According to PBEsol, LaIn2BiSe4 [P2/m] has a ΔEf of -0.82 eV/atom.
According to PET-OMAD-S+D3(BJ) (machine-learned potential), Sb4TeSe3Br4 [P3m1] has a ΔEf of -0.50 eV/atom.
At the PBEsol level, ordered CdSe0.8Te0.2 [R3m] shows a ΔEf of -0.51 eV/atom.
At the PBEsol level, SrCoZnGa2 [P4/mmm] shows a ΔEf of -0.31 eV/atom.
According to r2SCAN+D3(BJ), HfMo2Se8 [P-3m1] has a ΔEf of -0.35 eV/atom.
According to LDA, ZrNiAuSi2 [I-4m2] has a ΔEf of -0.62 eV/atom.
According to PBEsol, Ta2NbIr3Ga3 [Amm2] has a ΔEf of -0.57 eV/atom.
At the r2SCAN level, Al2OTe2 [Imm2] shows a ΔEf of -1.28 eV/atom.
At the PET-OMAD-S (machine-learned potential) level, Hg3BiI3 [Pm] shows a ΔEf of -0.26 eV/atom.
According to TPSS, SrMg2Au2Al2 [R-3m] has a ΔEf of -0.41 eV/atom.
At the LDA level, HfSnS2Se2 [P2/m] (remark: doubtful: it includes the strain energy of another functional's geometry) shows a ΔEf of -0.91 eV/atom.
At the LDA level, CaYCo2Ga [Imm2] (remark: doubtful: it includes the strain energy of another functional's geometry) shows a ΔEf of -0.28 eV/atom.